Simulation summary

HSE06 on r²SCAN+rVV10 geometries predicts that polar orthorhombic (Pca21) ZrO2 with N on 3.12% of the anion sites and compensating vacancies on 1.56% of the O sites (mechanically free, Zr32O61N2 cell, lowest of the unconstrained pathways found for reversing the polarization of 32 formula units) (remark: not checked against measurements; its saddle is one of uniform reversal) has a ferroelectric switching barrier of 30.9 meV per formula unit.
HSE06 on r²SCAN geometries predicts that an O atom (neighbours Zn at 1.86 Å (which has 2 O), Zn at 2.00 Å (4 O), Zn at 2.01 Å (4 O), Zn at 2.04 Å (4 O); 2.8 Å from the defect) at an O vacancy (charge +1; the missing O was bonded to 1 Ga and 2 Zn; nearest metals Zn at 1.8 Å, Ga at 1.8 Å, Zn at 2.3 Å, Zn at 2.6 Å and Zn at 3.2 Å) in amorphous InGaZnO4 (remark: not checked against measurements; a learned potential made the glass; it may ionize in a larger cell; this form is never the stable one in HSE06) has an isotropic hyperfine interaction constant of the ¹⁷O nucleus of -42.7 MHz, a smallest-magnitude principal value of the ¹⁷O hyperfine tensor of -29.5 MHz, a principal ¹⁷O HFCC (middle in magnitude) of -30.1 MHz and a largest-magnitude principal value of the ¹⁷O hyperfine tensor of -68.4 MHz.
DFT (r2SCAN) predicts that an In atom (bonded to 4 O at 2.02 to 2.13 Å) in a-InGaO (In:Ga = 1:2) (pristine, quenched model 1) (remark: such values missed their lab check, which had only other elements; a learned potential made the glass; the sign means little, as η is near 1) has a ¹¹⁵In NQCC (C_Q) of 262 MHz and an EFG asymmetry parameter η of 0.92.
LAK on r²SCAN geometries predicts that an O atom (bonded to 2 In, 1 Ga and 1 Zn; 3.53 Å from the defect) at an O vacancy (charge +2; the missing O was bonded to 4 In; nearest metals In at 2.1 Å, In at 2.4 Å, In at 2.5 Å, In at 2.6 Å and Zn at 3.7 Å) in non-crystalline In–Ga–Zn oxide with [In]:[Ga]:[Zn] = 5:1:3 (remark: such values missed their lab check; a learned potential made the glass) has a ¹⁷O NMR quadrupolar coupling parameter C_Q of 2.23 MHz.
transition-state theory on optB88-vdW//r²SCAN+rVV10 predicts that the reaction [C2H5O]* + Hf(MeCp)2Me(OMe) → Me* + [C2H5O]Hf(MeCp)2(OMe) (Hf(MeCp)2Me(OMe) = methoxo(methyl)bis(methylcyclopentadienyl)hafnium) at a full inhibitor layer of ethanol (bound by EtOH → C2H5O* + ½ H2; 4.7 per nm²), less one molecule per cell, on Cu (111), bare (at a gas pressure of 10 Pa, in a 1.48 nm² simulation cell) (remark: not checked against measurements; with estimated vibrations) has an E_a,des of the gaseous product at 250 °C (Arrhenius) of 1.08 eV and a log10 of the rate coefficient for desorption of the gaseous product in s⁻¹ at 250 °C of 9.7.
LC-ωPBE-D3(BJ)/SMD//B3LYP-D4 predicts that the aqueous cleavage of the Si-N bond of Si(NH2)2F-NHSiH3 (a cluster model of silicon nitride) by water (helped by H2SO4) (3 further explicit waters, etchant at 1 mol/L, its parts already together, an alternative to the lowest path found, associative path) (remark: this method missed its lab check; ωB97M-V's Si-N barriers are far below those from measured etch rates) has an overall free-energy barrier ΔG‡ (25 °C, largest climb from the reactants or any earlier minimum) of 76.5 kJ mol⁻¹.
ωB97X-D3(BJ) predicts that the gas-phase reaction of MoCl4 with HN(CH3)2 to form Mo(N(CH3)2)Cl3 by proton transfer and HCl elimination has a r(Mo–N) for the bond formed in the first product of 1.86 Å, a Mo-N Mayer BO (bond formed, product 1) of 1.20, a Hirshfeld partial charge on the Mo atom of the first product of 0.61 e, a length of the newly formed H–Cl bond in the second product of 1.28 Å and a BO_Mayer(H–Cl) of the new bond in product 2 of 0.99.
DFT (PBEsol) gives Hf0.5Zr0.5O2 in the orthorhombic Pbcn structure with 12.5% Te substitution on the cation sublattice (zero stress, one Hf14Zr14Te4O64 special quasirandom structure (SQS)) (remark: not checked against measurements) a smallest pseudocubic lattice constant of 5.034 Å, an intermediate-length cell edge in the pseudocubic setting of 5.197 Å and a maximum pseudocubic lattice parameter of 5.599 Å.